DFT results

Within r2SCAN, Y8SnGe5 (space group I-4) (remark: metallic, and in good metals electrons carry most of the heat) is found to have a bulk over shear modulus of 1.58, a longitudinal sound speed of 4.79 km/s, a transverse sound speed of 2.81 km/s, a mean sound speed of 3.11 km/s, a Debye temperature of 315 K and a minimum lattice thermal conductivity of 0.67 W/(m K).